Computed values

TiVO4 [P2_1/m] / r²SCAN / largest single-site spin moment (m_max) 0.782 μB
MnAlGe(100) surface [Pnma], t_film = 9.3 Å / vdW-DF-C09 / largest single-site spin moment (m_max) 3.521 μB
WMo2Cr(110) surface [F-43m], t_film = 4.3 Å / GGA-PBEsol (remark: doubtful) / largest single-site spin moment (m_max) 0.000 μB
RaCrS2 [P4/nmm] / HSE / largest single-site spin moment (m_max) 3.532 μB